First-principles data

With HSE06 hybrid DFT, we obtain for Mo3W5Cr [Imm2] an energy of formation of 0.1 eV per atom.
Calculations on NNbO$_2$Sr [I4cm] with MACE-MPA-0+D3(BJ) (machine-learned potential) yield an energy of formation of -2.4 eV per atom.
Calculations on Li$_2$MgO$_4$Ti [I-4m2] with r2SCAN+D3(BJ)-ATM yield an energy of formation of -2.9 eV per atom.
With BLYP, we obtain for ordered Mg$_{0.2}$Zn$_{0.8}$Rh [P4/mmm] (remark: doubtful: it includes the strain energy of another functional's geometry) an energy of formation of -0.4 eV per atom.
Calculations on TiNiAl2 [Cmcm] with DFT (PBEsol) yield an energy of formation of -0.5 eV per atom.
With PET-MAD-S 1.6 (machine-learned potential), we obtain for BaCd$_2$Rb$_2$S$_4$ [C2/m] an energy of formation of -1.4 eV per atom.
Calculations on Ag$_2$Mg$_3$Y$_2$ [C2/m] with HSE06 hybrid DFT yield an energy of formation of -0.3 eV per atom.
With DFT-LDA, we obtain for Y6Ga6Se2S [C2/m] (remark: doubtful: it includes the strain energy of another functional's geometry) an energy of formation of -1.3 eV per atom.
With HSE06+D3(BJ), we obtain for ZrTiSe2Te2 [P2/m] (remark: doubtful: it includes the strain energy of another functional's geometry) an energy of formation of -1.1 eV per atom.
Calculations on La$_2$O$_5$Sn [Pbam] with DFT-LDA (remark: doubtful: it includes the strain energy of another functional's geometry) yield an energy of formation of -3.2 eV per atom.
Calculations on Ag$_5$Cu$_4$ [Fmm2] with PET-OMat-S (machine-learned potential) yield an energy of formation of 0.1 eV per atom.
With r2SCAN meta-GGA, we obtain for ordered AgInSe$_{0.75}$S$_{1.25}$ [P1] an energy of formation of -0.6 eV per atom.
Calculations on Cs$_3$O$_4$Re [Imm2] with MACE-MPA-0 (machine-learned potential) yield an energy of formation of -1.7 eV per atom.
With HSE06 hybrid DFT, we obtain for ordered Ag$_2$Sn$_{0.5}$Si$_{0.5}$STe$_2$ [Cm] an energy of formation of -0.2 eV per atom.
Calculations on C$_2$InSc$_4$Sn [P-6m2] with DFT (PBEsol) yield an energy of formation of -0.7 eV per atom.
With r2SCAN meta-GGA, we obtain for Gd$_2$In$_3$Yb [P-3m1] an energy of formation of -0.6 eV per atom.